DFT results

When a Va_{V} center in scheelite LuVO₄ is calculated with DFT-HSE06 (remark: further charges may be stable), the E_CBM - E(+/2+) is 2.86 eV, the E(-/+) - E_VBM is 2.54 eV, the E_CBM - E(-/+) is 1.63 eV, the E(2-/-) - E_VBM is 2.83 eV, the E_CBM - E(2-/-) is 1.35 eV and the E(5-/2-) - E_VBM is 3.21 eV.

We ran r2SCAN with HSE06 band edges on a S_{Al} center in Ag₂Al₂SeS₃ in C2 and found that its E(3-/2-) - E_VBM is 2.44 eV and its E_CBM - E(3-/2-) is 0.48 eV.

We ran r2SCAN with HSE06 band edges on interstitial O in Ge(SeO3)2 in P21/c (in the growth that favours it most) (remark: further charges may be stable) and found that its defect formation energy ΔHD,q (q = +1, EF = EV) is 1.47 eV, its defect formation energy ΔHD,q (q = 0, EF = EV) is 1.93 eV and its defect formation energy ΔHD,q (q = -2, EF = EV) is 9.65 eV.

When manganese dissolved at low concentration in B33 TiNi is calculated with DFT-r2SCAN (remark: it replaces Ti; with a chemical potential of -0.27 eV for the replaced atom), the E_sol relative to the pure solute element is 0.39 eV.

We ran DFT-r2SCAN on the Al_{Ge}-B_{Ge} complex in alpha-Ge and found that its binding energy of the complex ((Al_{Ge}–B_{Ge})²⁻ from Al_{Ge}⁻ + B_{Ge}⁻, positive = bound) is -0.22 eV.

We ran PBE0 on a v_{Hf} center in HfSiO₄ in I4₁/amd (remark: the host may rearrange around v_Hf(+2); the host may rearrange around v_Hf(+1)) and found that its E(+/2+) - E_VBM is 1.10 eV.

We ran DFT-HSE06 on the Al_{Sc}-Mg_{Sc} complex in cubic Sc₂O₃ in Ia-3 and found that its binding energy of the complex ((Al_{Sc}–Mg_{Sc})⁰ from Al_{Sc}⁰ + Mg_{Sc}⁰, positive = bound) is 0.17 eV and its binding energy of the complex ((Al_{Sc}–Mg_{Sc})⁻ from Al_{Sc}⁰ + Mg_{Sc}⁻, positive = bound) is -0.08 eV.

We ran DFT-r2SCAN on the (0001) surface of Ba6Y2W3O18 in R-3m (ending in Ba over 3 O) and found that its calculated energy gap at the surface is 3.13 eV.

When Sb₈Se₃S₉ (011) in P-1 (terminated by 2 S, with Se beneath, from the bulk band edges) is calculated with r2SCAN+rVV10, the electron affinity is 4.70 eV.

When the Sn–Ti antisite pair in TiSn₃O₈ in Immm (charge: 0) is calculated with DFT-r2SCAN, the total energy change on exchanging the positions of two nearby atoms is -0.20 eV.

When full-Heusler Ni₂TiIn (100) (TiIn-terminated, with 2 Ni beneath) is calculated with DFT-r2SCAN, the E_vac − EF is 4.19 eV.

We ran DFT-r2SCAN on a neutral v_{Pd} center in NiPd₃Si₄ in P2₁/m (site 2e at 0.01 0.25 0.66, Pd-rich) and found that its formation energy E_f is 1.94 eV.

When the (010) surface of Zn2MnTa2O8 in C2/c (ending in 2 O over Zn2MnO2 (out of Zn2MnTa2O2), 2 Ta (out of Zn2MnTa2O2) and 4 O, from the bulk band edges) is calculated with DFT-HSE06, the VBM depth below vacuum is 6.18 eV.

We ran DFT-r2SCAN on Li₂Sr₃ (101) in P4₂/mnm (Li-terminated, with Sr beneath) and found that its mean tensile surface stress (τ11 + τ22)/2 is 0.0 N/m.

When Ca on Pr's site in Pr2(HPO3)3·H2O in P21/c (site 4e at 0.09 0.21 0.46) is calculated with DFT-HSE06 (remark: further charges may be stable; 4f levels left out), the acceptor ionization energy (-/0) is 0.87 eV and the E_CBM - E(-/0) is 6.56 eV.

We ran r2SCAN with HSE06 band edges on a Cl_{O} center in lithium niobite (LiNbO₂) and found that its E(0/+) - E_VBM is 1.52 eV, its donor ionization energy (0/+) is 0.88 eV, its acceptor ionization energy (-/0) is 1.92 eV and its E_CBM - E(-/0) is 0.48 eV.